DFT results

Crystal; Case; Functional; net atoms-in-molecules (AIM) charge of the adsorbate [e]; Change in surface work function after adsorption [eV]; Maximum harmonic vibrational wavenumber of the adsorbate [cm-1]
Br adatom on Mo(110) already carrying 8.0 N atoms/nm²; 1.12 nm² cell; rev-vdW-DF2; -0.38; -0.05; 164